| Compound | Method | Remark | Minimum adatom–Zr distance in the ground-state adsorption geometry [Å] | Adatom z coordinate at its ground-state site, with the clean surface's topmost atom at z = 0 [Å] | Absolute Hirshfeld spin moment of the adatom at its most stable site [Bohr magnetons] |
|---|---|---|---|---|---|
| Ir adatom on Zr(0001) | PBEsol | the adatom is metastable, as it's lower once it enters or rearranges the surface | 2.51 | 1.69 | 0.00 |